Simulation summary

Ca2InGe [P21/m] by DFT-r2SCAN -> elastic constant (C44) 37.8 GPa, elastic constant (C55) 22.1 GPa, elastic constant (C66) 35.7 GPa, elastic constant (C15) -8.2 GPa, elastic constant (C25) 0.6 GPa, elastic constant (C35) 3.9 GPa
NiAu2(NH3)2(CN)4 [No. 15] by r2SCAN+rVV10 -> field gradient Vzz (Ni) -4.87 ×10²¹ V/m², field gradient's asymmetry (Ni) 0.19, quadrupole coupling size (Ni) 19.1 MHz, highest NQR line (Ni) 9.59 MHz
SrLaAuSeS2 [No. 63] by r2SCAN+rVV10 -> mean Bader charge (Sr) 1.55 e, mean Bader charge (La) 1.86 e, mean Bader charge (Au) -0.19 e, mean Bader charge (Se) -0.98 e, mean Bader charge (S) -1.13 e
Y5Ir4Zn [P4/mmm] by DFT-r2SCAN -> mean Bader basin volume (Y) 14.3 Å³, mean Bader basin volume (Ir) 27.0 Å³, mean Bader basin volume (Zn) 24.8 Å³
HfNiZn5 [No. 123] by DFT-r2SCAN -> electrons per atom (filled shells, Hf 5d) 4.1, band centre from the Fermi level (filled shells, Hf 5d) -2.03 eV, electrons per atom (filled shells, Ni 3d) 9.1, band centre from the Fermi level (filled shells, Ni 3d) -1.83 eV, electrons per atom (filled shells, Zn 3d) 10, band centre from the Fermi level (filled shells, Zn 3d) -7.21 eV
PaNpO4 [No. 123] by DFT-r2SCAN -> energy of formation -3.9 eV/atom
niobium trisulfide-I by r2SCAN+rVV10 -> hole mass (at 32° from the normal to the ac plane) 1.4 m_e, hole mass (at 32° from the normal to the ab plane) 1.6 m_e, hole mass (at 2° from a) 10 m_e
YRhPdSi2 [No. 119] by DFT-r2SCAN -> elastic constant (C11) 221 GPa, elastic constant (C12) 85.0 GPa, elastic constant (C13) 127 GPa, elastic constant (C33) 253 GPa, elastic constant (C44) 84.9 GPa, elastic constant (C66) 65.9 GPa